Calculated properties

When the gas-phase reaction GaF3 + H2O → GaF2(OH) + HF is calculated with CCSD(T)//PBE0-D3(BJ) (remark: not checked against measurements; the saddle lies below the separated products; the reactants first form a complex; the barrier from the reactants' complex may be much higher), the one-step enthalpic barrier at 298 K, measured from the isolated reactants is -33.4 kJ mol⁻¹.

When the gas-phase reaction Ti(NMe2)4 + HF → TiF(NMe2)3 + HNMe2 is calculated with PBE0-D3(BJ) (remark: not checked against measurements; the reactants first form a complex; the barrier from the reactants' complex may be much higher), the one-step enthalpic barrier at 298 K, measured from the isolated reactants is -43.6 kJ mol⁻¹ and the entropy of activation at 298 K and 1 bar (elementary step, from separated reactants) is -149 J/(mol K).

We ran r2SCAN-D4//PBE0-D3(BJ) on the gas-phase reaction SiH2I2 + NH3 → SiHI2(NH2) + H2 (remark: not checked against measurements; the barrier from the reactants' complex may be much higher) and found that its one-step enthalpic barrier at 298 K, measured from the isolated reactants is 127.0 kJ mol⁻¹.

We ran ωB97M-V//PBE0-D3(BJ) on the gas-phase reaction BiH3 + NH3 → BiH2(NH2) + H2 (remark: not checked against measurements; the barrier from the reactants' complex may be much higher) and found that its one-step enthalpic barrier at 298 K, measured from the isolated reactants is 176.9 kJ mol⁻¹, its one-step free-energy barrier at T = 298 K and p = 1 bar, measured from the isolated reactants is 216 kJ mol⁻¹, its one-step free-energy barrier at T = 500 K and p = 1 bar, measured from the isolated reactants is 242 kJ mol⁻¹ and its one-step free-energy barrier at T = 700 K and p = 1 bar, measured from the isolated reactants is 267 kJ mol⁻¹.